Calculated properties

GGA-PBEsol predicts that antifluorite potassium chloroplatinate [Fm-3m] has a static dielectric constant of 8.4.
PBE+D3(BJ) predicts that β-hafnium chloronitride ((0001)-plane biaxial strain: +0.8%) has a static dielectric constant of 11.1.